According to LDA, Cr4N (Cmmm) (at 7.5 GPa) has a DOS near EF (about ±0.2 eV) of 1.081 states/eV per atom.
According to r2SCAN+D3(BJ), Re2MoS5Te (P3m1) has a DOS near EF (about ±0.2 eV) of 0.417 states/eV per atom, a DOS spin polarization near EF of 20.74 % and a highest spin moment of any atom of 0.739 Bohr magnetons.
At the PBEsol level, ordered MnAs3.5P0.5 (P1) shows a DOS near EF (about ±0.4 eV) of 0.338 states/eV per atom, a maximum phonon frequency at Γ (simulation cell) of 387.9 cm-1 and an enthalpy of mixing ΔH_mix from the P-1 end members MnP4 and MnAs4 of 13.44 meV/atom.
At the PET-OMat-S (machine-learned potential) level, ScZnSe2 (R-3m) (remark: without LO-TO splitting) shows a highest Γ-point phonon frequency of 281 cm-1.
According to TM, SnPdAu2 (R3m) (constrained to the Au2CuSn lattice) has a DOS near EF (about ±0.2 eV) of 0.388 states/eV per atom and a mean carrier speed at the Fermi energy of 8.559 10⁵ m/s.
According to TM, ordered Zr4Al0.5Ga0.5 (P4/m) has a mean atomic volume of 21 Å³/atom.
At the PET-OMAD-S+D3(BJ) (machine-learned potential) level, Zn2CdSe2Te (Cmc21) shows a VRH shear modulus G of 21.26 GPa, a polycrystalline Young's modulus (Hill) of 56.92 GPa, a νH of 0.339, a longitudinal wave velocity of the polycrystalline aggregate of 3.860 km/s, a polycrystalline shear wave velocity of 1.906 km/s and a θD from elastic constants of 217.8 K.
According to r2SCAN, W3NbC4 (Cmm2) has a DOS near EF (about ±0.2 eV) of 0.352 states/eV per atom.
According to r2SCAN, ordered MnS0.25Se0.75 (Cm) (remark: not the ground state) has a magnetic moment per atom of 2.5 μB per atom.
At the r2SCAN level, SnCdPbS3 (P3m1) shows a heat of formation of -0.6 eV per atom.
At the PET-OMat-S+D3(BJ) (machine-learned potential) level, Mg2Cd4STe5 (P3m1) shows an elastic stiffness constant C44 of 10.05 GPa, a νH of 0.365, a longitudinal wave velocity of the polycrystalline aggregate of 3.341 km/s, a polycrystalline shear wave velocity of 1.539 km/s and a θD from elastic constants of 162.2 K.
At the r2SCAN+rVV10 level, Pb2Si3 (C2/m) shows a DOS near EF (about ±0.2 eV) of 0.074 states/eV per atom.
According to PBEsol, TiRu2P2 (I4/mmm) has an elastic stiffness constant C33 of 394.2 GPa, an elastic stiffness constant C44 of 30.68 GPa, a Drude plasma energy ħω_p averaged over directions of 4.370 eV, an ab-plane unscreened plasma frequency of 3.887 eV, an unscreened plasma frequency along c of 5.202 eV and a direction-averaged ρλ of 12.19 10⁻¹⁶ Ω m².
At the rev-vdW-DF2 level, Ba2InTaO6 (Fm-3m) shows a calculated smallest valence-to-conduction band gap at the same k-point of 4.344 eV.
According to SevenNet-0+D3(BJ) (machine-learned potential), HfHgF6 (R-3) (remark: doubtful: it relaxed to a cell whose proportions differ from the given one's by over 8%) has a frequency of the lowest Γ-point optical mode (negative values denote imaginary frequencies) of 82.60 cm-1.
According to r2SCAN, ordered Si0.25Ge0.75N (Pm) has a CBM effective mass of 0.44 m_e.